First-principles data

Calculations on a single Ru adatom on one layer of pseudomorphic Ir on Cu(111) with PBEsol (remark: not checked against measurements; functionals disagree on its spin; the added element's arrangement is assumed) yield a minimum activation energy for surface diffusion by hopping of 0.487 eV.